According to HSE06, NaZn₂ScS₄ (space group P3m1) has a calculated smallest valence-to-conduction band separation at the same k-point of 3.54 eV.
At the PBEsol, from the optical spectrum level, Sr7NiGe (space group P-6m2) (wavelength: 633, thickness: 10) shows a plasma frequency of the Drude term of 2.17 eV.